DFT results

| compound | case | theory | remark | result |
|---|---|---|---|---|
| low-density a-SiO2 | reaction Si-O + HF → Si-F + H-O of one molecule with one Si-O bond, for one 1.62 Å Si–O bond chosen for its low-energy transition state, attacked Si coordinated by 4 O, leaving O by 2 Si, Si–O–Si angle 129° | PBE0-D3(BJ) on r2SCAN+rVV10 geometries | the same calculation in r2SCAN+rVV10 missed its lab check on reaction energies; the glass is a bond-switching model; the attacked bond doesn't fully break | ΔE_rxn (vs. free molecule + empty glass, negative = favourable) 0.05 eV |
| pristine W(110) | reaction [S]* + Hf(NO3)4 → NO3* + [S]Hf(NO3)3* at a full inhibitor layer of butanethiol (bound by BuSH → C4H9* + S* + ½ H2; 2.7 per nm²), less one molecule per cell,, surface cell area 1.48 nm² | rev-vdW-DF2//r2SCAN+rVV10 | not checked against measurements; other bonds change too | energy of the adsorbed products relative to the separated reactants -10.96 eV; reaction energy between isolated reactants and isolated products -3.55 eV |